crystal  space group  system  functional  remark  κL (300 K, defect IFC perturbation only) [W m-1 K-1]
GaInZnO4  R3m  P-for-Zn substitution (P_Zn), ordered model, charge +3, no free-carrier scattering, 1e20 defects/cm³, averaged over directions  PBEsol (partly with r²SCAN force constants) + T-matrix and Boltzmann transport  the same calculation in r2SCAN missed its lab check on dopants that give free carriers; the defect's scattering is probably a little low; the real, disordered material conducts heat much less well  16.1